Calculated properties

compound	space group	system	functional	remark	result
Rh	Fm-3m	step along [011] on the (100) surface, unreconstructed, one layer high, from the vicinal (5 -1 1) surface with terraces 6.7 Å wide, for the Rh atom with 10 neighbours within 3.20 Å	GGA-PBEsol	-	displacement Δz from the ideal bulk site along the outward normal of the vicinal surface 0.05 Å; average bond length change relative to bulk -0.4 %; centre of gravity of the occupied d states referenced to the Fermi energy -2.73 eV
Ti	P6_3/mmc, No. 194	close-packed step edges (alternating A/B) on the (0001) face, vicinal (01-19), 11.3 Å terraces, step height 1 ML, no reconstruction, avg. of 2 alternating steps, avg. over Ti sites with CN = 7 for r_cut = 3.41 Å	GGA-PBEsol	-	displacement Δz from the ideal bulk site along the outward normal of the vicinal surface -0.23 Å; average bond length change relative to bulk -3.0 %; centre of gravity of the occupied d states referenced to the Fermi energy -1.00 eV
MoSi2	-	[1-10] step on the (110) surface, C11b structure, unreconstructed, one layer high, from the vicinal (2 2 -1) surface with terraces 15.6 Å wide, third lowest-energy edge termination in PBEsol at midway chemical potentials, whose least coordinated atom is Mo with 5 neighbours, with 1 fewer Si atom per period than the crystal and its terraces would have, for the Si atom with 7 neighbours within 3.13 Å	GGA-PBEsol	-	displacement Δz from the ideal bulk site along the outward normal of the vicinal surface -0.08 Å; average bond length change relative to bulk -1.1 %
Si2W	I4/mmm, No. 139	(103)-oriented surface, C11b-type, relaxed 1×1 slab of thickness 16.2 Å, cleaved between layers 2.00 Å apart, each surface terminated by W and Si, W site at a depth of 0.16 Å from the outermost atom	r2SCAN meta-GGA	-	out-of-plane displacement Δz from the bulk site (positive outward) -0.11 Å; magnitude of the lateral shift from the unrelaxed bulk position 0.00 Å; QTAIM atomic charge 0.02 e; closest W-Si contact 2.497 Å
AlNi	Pm-3m, No. 221	[001] step on the (110) surface, for the 13-coordinate Ni atom (2.98 Å bond cutoff), (320) vicinal model, 10.1 Å terrace width, non-reconstructed one-layer step, energetically preferred edge termination in PBEsol halfway between the chemical potential limits, 8-coordinate Al as its lowest-coordinated atom, aluminum surplus of 0.5 atoms per edge repeat referenced to crystal and terraces	GGA-PBEsol	-	displacement Δz from the ideal bulk site along the outward normal of the vicinal surface 0.08 Å; average bond length change relative to bulk 0.7 %; centre of gravity of the occupied d states referenced to the Fermi energy -2.32 eV
NTi	Fm-3m, No. 225	[010] step on the (100) surface, unreconstructed monolayer-high step modeled by a (301) vicinal slab with 6.3 Å terraces, site-averaged over Ti having 5 neighbors within a radius of 2.53 Å	GGA-PBEsol	-	displacement Δz from the ideal bulk site along the outward normal of the vicinal surface -0.14 Å; average bond length change relative to bulk -2.0 %; centre of gravity of the occupied d states referenced to the Fermi energy -3.58 eV
Al3Sc	Pm-3m, No. 221	(100)-oriented surface, L12 structure, 16.3 Å slab, relaxed in the 1×1 cell, cut between atomic planes 2.04 Å apart, with Al and Sc outermost on one side and Al on the other, on the side cut with Al and Sc outermost, for the Al atom 0.12 Å below the outermost atom	r2SCAN meta-GGA	-	out-of-plane displacement Δz from the bulk site (positive outward) -0.07 Å; magnitude of the lateral shift from the unrelaxed bulk position 0.00 Å; QTAIM atomic charge -0.86 e; minimum Al-Al distance 2.809 Å
NiSi2	-	non-close-packed step running along [11-2] on the (111) surface, fluorite structure, unreconstructed, terrace ending in a whole Si-Ni-Si layer, one layer high, from the vicinal (132) surface with terraces 7.6 Å wide, third lowest-energy edge termination in PBEsol at midway chemical potentials, whose least coordinated atom is Ni with 4 neighbours, with 1 fewer Si atom per period than the crystal and its terraces would have, mean over the Si atoms with 7 neighbours within 2.80 Å	GGA-PBEsol	-	displacement Δz from the ideal bulk site along the outward normal of the vicinal surface -0.04 Å; average bond length change relative to bulk -0.8 %
AlRu	Pm-3m, No. 221	(111)-oriented surface, Ru atom 1.42 Å below the topmost atom on the Ru-terminated side of a relaxed 15.5 Å thick (1×1) slab, other side Al-terminated, cleaved between planes 0.86 Å apart	r2SCAN meta-GGA	r2SCAN probably overstates the clean faces' magnetism	out-of-plane displacement Δz from the bulk site (positive outward) 0.13 Å; magnitude of the lateral shift from the unrelaxed bulk position 0.00 Å; QTAIM atomic charge -1.49 e; closest Ru-Al contact 2.53 Å; on-site magnetic moment m 0.68 Bohr magnetons
Ag	Fm-3m	B step (close-packed, with a triangular microfacet) on the (111) surface, unreconstructed, one layer high, from the vicinal (775) surface with terraces 15.7 Å wide, for the Ag atom with 11 neighbours within 3.44 Å	GGA-PBEsol	-	displacement Δz from the ideal bulk site along the outward normal of the vicinal surface 0.05 Å; average bond length change relative to bulk 0.1 %; centre of gravity of the occupied d states referenced to the Fermi energy -4.30 eV
Al	Fm-3m, No. 225	non-close-packed step running along [11-2] on the (111) surface, unreconstructed monolayer-high step modeled by a (132) vicinal slab with 5.7 Å terraces, at the Al site having 10 neighbors within a radius of 3.41 Å	GGA-PBEsol	-	displacement Δz from the ideal bulk site along the outward normal of the vicinal surface 0.13 Å; average bond length change relative to bulk 0.7 %
Si2Ti	Fddd, No. 70	(010)-oriented surface, C54 structure, axes b < a < c, 16.7 Å slab, relaxed in the 1×1 cell, cut between atomic planes 1.20 Å apart, with Ti and Si outermost on both sides, for the Si atom 0.22 Å below the outermost atom	r2SCAN meta-GGA	-	out-of-plane displacement Δz from the bulk site (positive outward) -0.26 Å; magnitude of the lateral shift from the unrelaxed bulk position 0.38 Å; QTAIM atomic charge -0.61 e; minimum Si-Si distance 2.395 Å